{"compound": "intermetallic Nb₂IrCo₃(101̄0) slab", "space_group": "P6₃/mmc", "system": "d_slab = 8.2 Å", "method": "GGA-PBEsol", "γ_surf [J/m²]": 2.81}
{"compound": "intermetallic Sc₅Rh₆Ga", "space_group": "Immm", "method": "GAM", "calculated bandgap [eV]": 0.00}
{"compound": "Sc5RhAu4", "space_group": "P4/mmm", "method": "HSE12s", "calculated bandgap [eV]": 0.00}
{"compound": "In6AlAs5Sb2", "space_group": "P1", "system": "neutral In interstitial, 28-atom cell", "method": "HSE", "calculated energy gap between occupied and unoccupied states [eV]": 0.000}
{"compound": "intermetallic Fe₃Pt₂Ni₂", "space_group": "P1̄", "method": "HSE03", "remark": "doubtful: the cells may be in different spin or electronic states, so their differences needn't come from the stated change", "net spin moment [μB/atom]": 1.69}
{"compound": "TiVO4", "space_group": "Pmma", "system": "(001) surface, 9.4 Å film", "method": "HSE", "net spin moment [μB/atom]": 0.17}
{"compound": "AlCaAsO(112̄0) slab", "space_group": "P6₃mc", "system": "d_slab = 5.8 Å", "method": "LDA", "E_vac − E_CBM [eV]": 3.06}
{"compound": "intermetallic SrMg₂Cu₂Sn₂", "space_group": "R3̄m", "method": "GGA-PBEsol", "B0 [GPa]": 44}